Simulation summary

| crystal | symmetry | case | functional | remark | result |
|---|---|---|---|---|---|
| PtSc7B24O48 | P1 | - | r²SCAN | - | ΔH_f -2.75 eV atom⁻¹ |
| RaCoO2 | Cmcm | - | r²SCAN | the magnetic order is undecided | magnetic moment per atom 0.00 Bohr magnetons per atom |
| HgGa4Sb4Te | Cm | - | r²SCAN+rVV10 | - | bulk elastic modulus 52 GPa |
| CuGaSnSe4 | I-4 | - | r²SCAN+rVV10 | - | atomic volume 24.6 Å³ per atom |
| TiTa2C3 | Immm | dilute Ge solute | r²SCAN | - | solution energy of Ge 3.40 eV; enthalpy of solution of Ge at saturation 3.49 eV; relaxation volume of the Ge solute 12.4 Å3 |
| Na5UO2(HSO4)(SO4)3·H2O | P-1 | - | r²SCAN+rVV10 | - | theoretical band gap 2.23 eV |
| lithium metaplumbate | C2/c | - | HSE | - | theoretical band gap 2.99 eV |
| ordered Hf0.125Ti0.875O2 | Immm | - | r²SCANh | - | magnetic moment per atom 0.00 Bohr magnetons per atom |